Simulation summary

At the r²SCAN+rVV10 level, BaSnPoO6 (P312) shows a density of 6.26 g/cm³, an energy above competing phases of 46 meV/atom and a cohesive energy of 4.57 eV/atom.

According to r²SCAN+rVV10, the (100) surface of half-Heusler LuNiSb (F-43m) (no spin) has a surface energy of 1.7 J/m².

According to r²SCAN+rVV10 with independent particles and HSE06's gap, OsSi4P4 (P1) (gap: HSE06, wavelength: 589, thickness: 500) has an electronic permittivity by independent particles of 12.14.

According to our DFT code (PBEsol), HfO2: the (−111) surface of monoclinic HfO2 with 2 F, 2 N, 1 O and 1 H added, structure 5274f9 has an energy from the start of -9.14 eV.

At the DFT-r2SCAN level, HfIrSi(112) (Pnma) shows a surface energy of 2.2 J/m².

According to our DFT code (PBE), Pt3Rh/Pd/Pt(111) (ε = +2%, T = 50 °C) has a d-band centre of -2.08 eV, a lowest exchange energy with the second layer of -0.33 eV, a CO adsorption energy of -2.09 eV, a M-CO stretch of atop CO of 520 cm⁻¹ and a C-O stretch of atop CO of 2039 cm⁻¹.

According to our DFT code (PBE), Ni(111) at −1.3% strain has a d-band centre of -1.61 eV, a lowest exchange energy with the second layer of 0.00 eV, a height of OH above the scaling line of -0.03 eV and an overpotential of oxygen reduction of 1.58 V.

According to DFT-HSE06, Sc5Ga7O18 (P31m) has a theoretical band gap of 4.8 eV.

According to VASP (r²SCAN), Ge-doped GaAs (1×10¹⁶ cm⁻³) under +0.4% strain (remark: the next with an even envelope) has a splitting to the next level of 16.3 meV.

At the DFT-r2SCAN level, Ni2Ga (P2/m) shows an energy of formation of -0.3 eV per atom.

At the DFT-r2SCAN level, Os3IrB4 (Pmm2) shows a density of 16.04 g/cm³, an energy above competing phases of 80 meV/atom, a cohesive energy of 7.22 eV/atom and a states at Fermi level of 0.52 per eV per atom.

At the DFT-PBE level, Ba2Rh(110) (Cmcm) shows a work function of 2.4 eV.

At the DFT-r2SCAN level, NaAlGe3O8 (P1) shows a density of 4.94 g/cm³ and a cohesive energy of 5.14 eV/atom.

At the DFT-r2SCAN level, CaLaPdGa (Amm2) shows a density of 5.69 g/cm³, an energy above competing phases of 47 meV/atom, a cohesive energy of 3.91 eV/atom and a states at Fermi level of 0.77 per eV per atom.

According to r²SCAN+rVV10, Ni3Ga7(110) (Im-3m) (without spin polarization) has a surface energy of 1.5 J/m².

At the DFT-r2SCAN level, the (110) surface of Cs2SnO3 (Cmcm) shows a surface energy of 0.3 J/m².

According to DFT-r2SCAN, ScCo4B4 (I41/acd) has a volume of 9 Å³ per atom.

According to DFT-r2SCAN, Co2PtCu (P-3m1) (remark: the magnetic order is undecided) has a largest atomic moment of 2.08 μB, a magnetisation of 0.00 T, a size of the spin polarisation at Fermi level of 0.0 % and a lead of parallel spins over the best other order of 0.0 meV per magnetic atom.

According to DFT-r2SCAN, Pt3Ga7 (Im-3m) has a net moment of 0.0 μB per atom.

At the DFT-r2SCAN level, AuO (C2/m) shows an energy of formation of -0.1 eV per atom.

According to our DFT code (PBEsol), Si: silicon with 2 C and 1 O added, and 1 Si removed, structure 9a3b32 has an energy from the start of -1.11 eV.

According to DFT-r2SCAN, YRhSb (F-43m) has an energy of formation of -1.1 eV per atom.

At the DFT-r2SCAN level, Pa2Ni8P (Amm2) shows a volume of 13 Å³ per atom.

According to DFT-r2SCAN, Ga2CrGeO8 (Amm2) has a density of 4.82 g/cm³ and a cohesive energy of 4.79 eV/atom.

According to DFT-r2SCAN, PtAl12 (Cmmm) has a density of 4.05 g/cm³, an energy above competing phases of 42 meV/atom, a cohesive energy of 3.94 eV/atom and a states at Fermi level of 0.33 per eV per atom.

At the DFT-r2SCAN level, LiGe2N3 (Cmc21) shows an energy of formation of -0.4 eV per atom.

At the a learned potential, on slabs that it relaxed and DFT didn't level, CaBeF4 (I41/a) shows a mean surface energy of the equilibrium shape, from slabs that a learned potential relaxed and DFT didn't of 0.74 J/m², a share of the equilibrium shape on its main form of face, from slabs that a learned potential relaxed and DFT didn't of 23 %, a flatness of the equilibrium shape, from slabs that a learned potential relaxed and DFT didn't of 1.29, an elongation of the equilibrium shape, from slabs that a learned potential relaxed and DFT didn't of 1 and a sphericity of the equilibrium shape, from slabs that a learned potential relaxed and DFT didn't of 0.95.

According to DFT-PBEsol, Ag on P on 2-plane ZnS on Si(110) has a log10 of the density of mid-gap states of 13.54 per eV and cm² and a work of separation of 1.18 J/m².

At the DFT-HSE06 level, RbLuSe2 (R-3m) shows a theoretical band gap of 2.8 eV.

According to DFT-r2SCAN, sodium orthovanadate (P-43n) has an energy of formation of -2.3 eV per atom. When Na3VO4 (phase not stated) is measured, the formation enthalpy is -1757 kJ/mol.

At the DFT-HSE06 level, CaBiO2Cl (Cmcm) shows a theoretical least direct gap of 4.88 eV.

At the DFT-PBE level, La7Ac2In3N3(010) (Cmmm) shows a surface energy of 0.8 J/m².